First-principles data

tetragonal ZnCoSc₂C (space group P4/mmm, #123) was studied in r2SCAN, where its size of the Co NMR quadrupolar coupling C_Q equals 71.2 MHz, its highest ν_NQR(Co) equals 15.3 MHz, its principal component of the electric field gradient at the zinc site equals -2.49 ×10²¹ V/m², its (V_xx − V_yy)/V_zz at the Zn site equals 0.00, its size of the Zn NMR quadrupolar coupling C_Q equals 7.33 MHz and its highest ν_NQR(Zn) equals 2.20 MHz.